Simulation summary

Crystal  Symmetry  Case  Method  Remark  Result
gas-phase reaction Ru(C2H5)Cp(CO) + Si(OH)(NH2)3 → RuH(OSi(NH2)3)(C2H5)Cp(CO)  -  second reactant: a molecular model of a silanol on nitride; surface modeled: silicon nitride  ωB97M-V//ωB97X-D3(BJ)  -  Eckart tunnelling correction κ for the highest-energy TS at 100 °C 2.2; Eckart tunnelling correction κ for the highest-energy TS at 200 °C 1.6; Eckart tunnelling correction κ for the highest-energy TS at 300 °C 1.4; Eckart tunnelling correction κ for the highest-energy TS at 400 °C 1.3
thermal atomic layer deposition of Ru on Ru(0001) using [RuCl2(CO)3]2 and H2O  -  doses: 10 Pa for 2 s then 100 Pa for 10 s, with 5 s purges  a mean-field microkinetic model on optB88-vdW//rev-vdW-DF2 (worse than guessing on published processes)  this model missed its lab check; the model has no sink for the precursor's carbon, so any that stays limits growth; no growth of Ru; that may be false, as this functional puts deposition too far uphill  net Ru GPC at 100 °C 0.00 atoms/nm²; net Ru GPC at 200 °C 0.00 atoms/nm²
AlN(0001), with OH on three in four of the top Al atoms and H2O on the rest  -  band of the Al-O stretch of OH bonded to Al (mixed with the motion of the slab's own bonds; 8 modes per cell), 1.0 nm² cell  PBEsol  not checked against measurements; the slab has an unscreened polarization field  infrared band strength per cell for out-of-plane polarisation 7.7 km/mol
amorphous phase of In-Ga-Zn-O with 1:4:1 cation stoichiometry  -  nearest metal to an H on metal at an O vacancy holding two H (charge 0)  r2SCAN ΔSCF  not checked against measurements; a learned potential made the glass  Ga 2p BE shift vs. the defect-free film's Ga mean (average of 4 Ga sites) -0.19 eV; ΔE_B(Ga 2p) relative to the Ga average in the defect-free film (minimum of 4 Ga sites) -0.53 eV; maximum ΔE_B(Ga 2p) over 4 Ga-occupied sites, referenced to the mean for Ga in the defect-free film -0.01 eV; 1σ spread of the Ga 2p core-level binding-energy shift over 4 sites where that atom is Ga 0.23 eV
the reaction Hf(N(CH3)2)2* → Hf(CH3NCH2)(N(CH3)2)* + H* on Hf/N-terminated HfN(100)  -  -  RPBE//rev-vdW-DF2  this method puts whole depositions too far uphill; the program warned about an electronic state  reaction energy relative to isolated adsorbed species, without coadsorbate interactions -0.31 eV
gaseous ReMe4⁺  -  triplet, cation of: tetramethylrhenium  ωB97M-V//ωB97X-D3(BJ)  the singlet is spin-contaminated, so the true gap is probably about twice this  singlet energy relative to the triplet (without ZPE) 0.40 eV
polar Pca2₁ phase of ZrO2 with 12.5 cat.% In and 12.5 cat.% Nb  -  stress-free, one quasi-random Zr24In4Nb4O64 cell, uniform polarization reversal through the tetragonal structure  r2SCAN+rVV10  this method missed its lab check; real films switch at far lower fields  ideal coercive field from the steepest point of the switching energy profile, forward 7.0 MV/cm; ideal coercive field from the steepest point of the switching energy profile, backward 9.6 MV/cm
bixbyite In2O3  Ia-3  Li on In's site, charge -1, spin 1/2, on the In site with 6 O at a mean 2.19 Å, about C1 symmetry, nucleus: In with 6 O at 2.13 to 2.28 Å, 4.77 Å from the atom with the most spin  HSE06  this charge is never the stable one; the isotropic part lacks core polarization  isotropic hyperfine coupling constant a_iso for ¹¹⁵In -35.6 MHz; anisotropic ¹¹⁵In hyperfine interaction constant b (A∥ = a + 2b) 1.52 MHz
NiAl  Pm-3m  free-standing 0.43 nm thick (100) film, 3 atomic layers, both faces Al-terminated, 300 K, current along [011]  PBEsol on rescaled r2SCAN geometries  not checked against measurements  ballistic conductance per unit width G/W 8.41 G₀/nm; Sharvin conductance per unit area 1.52 ×10¹⁵ S/m²; area-normalized ballistic conductance relative to bulk 1.47; fraction of bulk conductivity at the same constant scattering time 1.46
gaseous FeOCl2⁻  -  sextet, anion of: dichlorooxoiron  r2SCAN-D4//ωB97X-D3(BJ)  the quartet is spin-contaminated, so the true gap may differ much  electronic energy of the quartet relative to the sextet 0.50 eV
Zr2Ni2Sn  #127  r2SCAN structure  r²SCAN  -  Sharvin conductance per unit area through the (001) plane 0.716 ×10¹⁵ S/m²; Sharvin conductance per unit area through the (100) plane 0.281 ×10¹⁵ S/m²; Sharvin conductance per unit area through the (110) plane 0.268 ×10¹⁵ S/m²; Sharvin conductance per unit area through the (101) plane 0.656 ×10¹⁵ S/m²; Sharvin conductance per unit area through the (111) plane 0.610 ×10¹⁵ S/m²
aqueous-phase oxidation by the HO2⁻ anion of the Ge–H bond in SiGe modeled as a Ge(SiH3)2F–H cluster  -  3 further explicit waters, etchant at 1 mol/L, multistep oxidation  ωB97M-V/SMD//B3LYP-D4  this method missed its lab check  G(reactant complex) − G(separated reactants) at 25 °C 9.2 kJ mol⁻¹; ΔG_IM relative to the sum of the isolated reactants (adduct intermediate, T = 25 °C) -19.3 kJ mol⁻¹; ΔG of the product complex vs. separated reactants (25 °C) -387.5 kJ mol⁻¹